crystal; case; theory; remark; result
amorphous In-Ga-Zn oxide (In:Ga:Zn = 1:4:1); "Ga atom (neighbours O at 1.84, 1.85 and 1.86 Å; H at 1.67 Å; nearest metal Zn at 2.94 Å; 1.67 Å from the defect) at an O vacancy holding one H (charge +1; as H on metal; the missing O was bonded to 3 Ga; nearest metals Ga at 1.7 Å, Ga at 1.9 Å, Ga at 2.4 Å, Ga at 3.6 Å and Ga at 3.8 Å)"; r2SCAN; "such values missed their lab check; a learned potential made the glass"; "quadrupole coupling C_Q of ⁷¹Ga 28.4 MHz; field-gradient asymmetry η 0.35"
amorphous ternary oxide containing gallium and zinc in a mole ratio of 2 to 1; "Ga atom (bonded to 4 O; 3.66 Å from the defect) at an O vacancy (charge +2; the missing O was bonded to 3 Ga; nearest metals Ga at 2.7 Å, Ga at 2.7 Å, Ga at 3.3 Å, Zn at 3.3 Å and Ga at 3.3 Å)"; r2SCAN; "such values missed their lab check; a learned potential made the glass; the sign means little, as η is near 1"; "quadrupole coupling C_Q of ⁷¹Ga -14.4 MHz; field-gradient asymmetry η 0.94"
amorphous ternary oxide containing gallium and zinc in a mole ratio of 1 to 1; "Ga atom (bonded to 4 O; 3.85 Å from the defect) at interstitial H (charge -1; as a hydroxyl; nearest metals Ga at 2.5 Å, Ga at 2.6 Å, Zn at 2.6 Å, Zn at 2.9 Å and Zn at 3.4 Å)"; r2SCAN; "such values missed their lab check; a learned potential made the glass; metals trap two of the electrons; includes a lasting rearrangement of the glass"; "quadrupole coupling C_Q of ⁷¹Ga 12.8 MHz; field-gradient asymmetry η 0.73"
amorphous In-Ga oxide (In:Ga = 3:1); "Ga atom (bonded to 6 O; 2.43 Å from the defect) at interstitial H (charge +1; as a hydroxyl; nearest metals Ga at 2.4 Å, In at 2.6 Å, In at 2.7 Å, In at 2.8 Å and In at 3.1 Å)"; LAK on r2SCAN geometries; "such values missed their lab check; a learned potential made the glass"; quadrupole coupling C_Q of ⁷¹Ga 13.4 MHz
amorphous ternary oxide containing indium and gallium in a mole ratio of 1 to 2; Ga atom (bonded to 5 O at 1.83 to 1.99 Å), defect-free quenched configuration #4; r2SCAN; "such values missed their lab check; a learned potential made the glass"; "quadrupole coupling C_Q of ⁷¹Ga -18.0 MHz; field-gradient asymmetry η 0.61"
amorphous ternary oxide containing indium and gallium in a mole ratio of 1 to 1; "Ga atom (bonded to 4 O; 2.96 Å from the defect) at interstitial H (charge -1; as H on metal; nearest metals In at 1.8 Å, Ga at 2.9 Å, Ga at 3.0 Å, Ga at 3.2 Å and Ga at 3.3 Å)"; LAK on r2SCAN geometries; "such values missed their lab check; a learned potential made the glass; usually not the lowest form at this charge"; quadrupole coupling C_Q of ⁷¹Ga 17.2 MHz
amorphous ternary oxide containing gallium and zinc in a mole ratio of 5 to 1; Ga atom (bonded to 4 O at 1.81 to 1.93 Å), defect-free quenched configuration #4; r2SCAN; "such values missed their lab check; a learned potential made the glass"; "quadrupole coupling C_Q of ⁷¹Ga 19.7 MHz; field-gradient asymmetry η 0.13"
amorphous Ga2O3; Ga atom (bonded to 4 O at 1.79 to 1.89 Å) (the higher in coupling of 2 such), defect-free, quenched sample 6; r2SCAN; "such values missed their lab check; a learned potential made the glass"; "quadrupole coupling C_Q of ⁷¹Ga 11.8 MHz; field-gradient asymmetry η 0.60"
amorphous In-Ga-Zn-O (In:Ga:Zn = 2:1:3); Ga atom (bonded to 4 O at 1.82 to 1.89 Å), defect-free quenched configuration #4; HSE06 on r2SCAN geometries; "such values missed their lab check; a learned potential made the glass"; quadrupole coupling C_Q of ⁷¹Ga 18.9 MHz
amorphous In-Ga-Zn oxide (In:Ga:Zn = 5:1:3); "Ga atom (bonded to 5 O; 3.73 Å from the defect) at interstitial H (charge +1; as a hydroxyl; nearest metals In at 2.6 Å, In at 2.6 Å, In at 2.7 Å, In at 2.7 Å and In at 2.8 Å)"; r2SCAN; "such values missed their lab check; a learned potential made the glass; the sign means little, as η is near 1"; "quadrupole coupling C_Q of ⁷¹Ga 10.0 MHz; field-gradient asymmetry η 0.91"
amorphous In-Ga-Zn-O (In:Ga:Zn = 2:3:1); "Ga atom (with a share of the trapped electrons; neighbours O at 1.82, 1.88 and 1.94 Å; nearest metal Zn at 2.45 Å; 1.28 Å from the defect) at an O vacancy (charge 0; the missing O was bonded to 1 In, 1 Ga and 2 Zn; nearest metals Ga at 1.3 Å, Zn at 1.8 Å, Zn at 1.9 Å, In at 2.4 Å and In at 3.3 Å)"; HSE06 on r2SCAN geometries; "such values missed their lab check; a learned potential made the glass"; "quadrupole coupling C_Q of ⁷¹Ga 21.4 MHz; field-gradient asymmetry η 0.50"
amorphous InGaZnO4 of low density (4.75 g/cm³); "Ga atom (with a share of the trapped electrons; neighbours O at 1.82, 1.86 and 1.91 Å; nearest metal In at 2.63 Å; 1.71 Å from the defect) at an O vacancy (charge 0; the missing O was bonded to 2 In and 1 Ga; nearest metals In at 1.5 Å, Ga at 1.7 Å, Zn at 2.5 Å, In at 2.7 Å and Ga at 3.0 Å)"; r2SCAN; "such values missed their lab check; a learned potential made the glass; includes a lasting rearrangement of the glass; the sign means little, as η is near 1"; "quadrupole coupling C_Q of ⁷¹Ga 13.5 MHz; field-gradient asymmetry η 0.82"
amorphous In-Ga-Zn oxide (In:Ga:Zn = 1:2:1); "Ga atom (bonded to 4 O; 3.09 Å from the defect) at interstitial H (charge -1; as a hydroxyl; nearest metals Zn at 2.2 Å, Ga at 2.2 Å, In at 2.7 Å, Zn at 2.8 Å and Ga at 3.1 Å)"; r2SCAN; "such values missed their lab check; a learned potential made the glass; metals trap two of the electrons, and in HSE06 such forms are almost never as stable as charge +1"; "quadrupole coupling C_Q of ⁷¹Ga 8.8 MHz; field-gradient asymmetry η 0.78"
amorphous ternary oxide containing indium and gallium in a mole ratio of 1 to 5; "Ga atom (with a share of the trapped electrons; neighbours O at 1.85, 1.86 and 1.90 Å; nearest metal In at 2.60 Å; 3.16 Å from the defect) at interstitial H (charge -1; as a hydroxyl; nearest metals Ga at 2.6 Å, In at 2.7 Å, Ga at 2.8 Å, Ga at 2.9 Å and Ga at 3.2 Å)"; LAK on r2SCAN geometries; "such values missed their lab check; a learned potential made the glass; metals trap two of the electrons, and in HSE06 such forms are almost never as stable as charge +1; includes a lasting rearrangement of the glass"; "quadrupole coupling C_Q of ⁷¹Ga -18.0 MHz; field-gradient asymmetry η 0.81"
amorphous In-Ga-Zn-O (In:Ga:Zn = 1:3:2); "Ga atom (bonded to 5 O; 3.10 Å from the defect) at an O vacancy holding two H (charge 0; as two H on metals; the missing O was bonded to 2 Ga and 2 Zn; nearest metals Zn at 1.9 Å, Ga at 2.0 Å, Ga at 2.1 Å, Zn at 2.4 Å and Zn at 3.4 Å)"; r2SCAN; "such values missed their lab check; a learned potential made the glass; the sign means little, as η is near 1"; "quadrupole coupling C_Q of ⁷¹Ga 15.8 MHz; field-gradient asymmetry η 0.92"
amorphous ternary oxide containing gallium and zinc in a mole ratio of 1 to 2; Ga atom (bonded to 4 O at 1.83 to 1.93 Å), defect-free quenched configuration #7; HSE06 on r2SCAN geometries; "such values missed their lab check; a learned potential made the glass"; quadrupole coupling C_Q of ⁷¹Ga 11.9 MHz